First-principles data

formula; symmetry; system; method; E_f [eV per atom]
NiBe; Pm-3m; no spin; r2SCAN; -0.46
NbWO5; C2/m; -; r2SCAN+U; -2.54
ScInAl2O6; Pmc21; -; r2SCAN; -3.05
ordered CuAlTe1.5Se0.5; P222_1; -; HSE06; -0.58